First-principles data

P63/mmc Ti2GaN(0001) on Im-3m Fe(110), fit 3; r2SCAN+rVV10; work of separation 5.21 J/m²; minimum interfacial distance 2.46 Å; ΔΦ (film relative to the substrate) -0.148 eV
bcc Mo (110) on top of cubic HoTl (110); r2SCAN+rVV10; work of separation 3.22 J/m²; minimum interfacial distance 2.73 Å; ΔΦ (film relative to the substrate) 1.09 eV
Fm-3m SrCl2(111) on P-3m1 HfS2(0001), fit 2; r2SCAN+rVV10 with HSE06 band edges; VBM of the film relative to the substrate -1.27 eV; CBM of the film relative to the substrate 3.53 eV
cubic TiN (100)/cubic Dy$_2$O$_3$ (110) stack; r2SCAN+rVV10 with HSE06 band edges (remark: this method failed a lab check: a barrier's change between two metals on one substrate; 4f levels left out); Schottky barrier Φ$_n$ 1.22 eV; Schottky barrier Φ$_p$ 4.27 eV
bcc Li (110) on top of cubic Cu$_3$Au (110); r2SCAN+rVV10; work of separation 2.36 J/m²; minimum interfacial distance 2.45 Å; ΔΦ (film relative to the substrate) -1.53 eV
TeO$_2$ (100) (paratellurite type)–Pt (111) interface; r2SCAN+rVV10 (remark: this method failed a lab check: a work of adhesion's change between two substrates); work of separation 0.890 J/m²; work of adhesion (lesser of the work of separation and twice the metal surface energy) 0.890 J/m²; wetting angle θ 125 degrees
Ta3AlC2 [P63/mmc]; r2SCAN+rVV10; adhesion energy per unit area on Ru(0001) calculated with r2SCAN+rVV10 6.04 J/m²; wetting ratio with the ruthenium (0001) surface calculated using r2SCAN with the rVV10 van der Waals correction 0.937
2L-GeS; r2SCAN+rVV10; work of separation 0.454 J/m²; tangential interface stiffness (K$_t$) 42.4 GPa/nm; vertical distance between the layers' facing surface atoms 2.64 Å
cubic SnTe (100) covered by orthorhombic YF$_3$ (010), coincidence cell 2; r2SCAN+rVV10 with HSE06 band edges; VBM of the film relative to the substrate -6.70 eV; CBM of the film relative to the substrate 3.36 eV
Fm-3m Cu(100) on P-31m PbSb2O6(11-20); r2SCAN+rVV10; minimum interfacial distance 1.93 Å; interface dipole (ID) -1.03 eV
body-centered tetragonal In (110) on top of tetragonal W$_5$Si$_3$ (110); r2SCAN+rVV10; work of separation 2.36 J/m²; minimum interfacial distance 2.84 Å; ΔΦ (film relative to the substrate) -0.515 eV
2L-ZnPS$_3$; r2SCAN+rVV10; layer-breathing force constant per unit area (K$_z$) 54.5 GPa/nm; tangential interface stiffness (K$_t$) 12.3 GPa/nm; vertical distance between the layers' facing surface atoms 3.28 Å